Calculated properties

- Si(111) with one H on each top Si atom, etch step (*Si)SiHF2 + HF(g) + H2O(g) → *SiH + H2O(g) + SiHF3(g) (HF breaking the last Si-Si back bond, with H2O as the proton's relay), 1.15 nm² surface cell: r2SCAN+rVV10 d(Si–H) of the new bond in the product 1.50 angstrom
- hydroxylated α-cristobalite SiO2(101) with 4.9 single silanols per nm², etch step (*CH2)2(*O)SiF + H(g) → (*CH2)(*O)SiHF + *CH2• (H• breaking the Si-C back bond, from the Si side; CH2 in place of two of the site's O neighbours), 1.63 nm² surface cell: r2SCAN+rVV10 d(Si–H) of the new bond in the product 1.47 angstrom
- Si0.5Ge0.5(100)-(2×1), with one H on each dimer atom, etch step (*Ge)(*Si)SiH2 + H(g) → (*Si)SiH3 + *Ge• (H• breaking the Si-Ge back bond, from the Si side; once the site has reacted with 1 H2), at a site where one Si atom starts bonded to H at 1.49, H at 1.49, Si at 2.35, Ge at 2.39 Å, 1.22 nm² cell: r2SCAN+rVV10 (remark: one random arrangement of the alloy) d(Si–H) of the new bond in the product 1.50 angstrom